- Ta₅Cr [Cmmm, orthorhombic], neutral vacant Ta site (VTa) (site 3 of 3), supercell of 24 atoms: r²SCAN+rVV10 density of states within about 0.4 eV of the Fermi level 1.108 states/eV per atom
- Hf₅TiN₆ [P-6m2, hexagonal]: PBEsol density of states within about 0.4 eV of the Fermi level 0.251 states/eV per atom
- Y3NiIn2Ga3 [P-62m]: PBEsol density of states within about 0.2 eV of the Fermi level 0.408 states/eV per atom, shear modulus (Hill average) 44.47 GPa, Young's modulus (Hill average) 112.0 GPa, elastic constant C11 115.4 GPa, elastic constant C12 57.61 GPa, elastic constant C13 54.59 GPa
- Sc₂AgAl₂ [P4/mbm, tetragonal], Pt replacing Ag (PtAg), site fraction 1/6: r²SCAN+SOC (remark: doubtful: it includes the strain energy of another functional's geometry) substitution energy -2.05 eV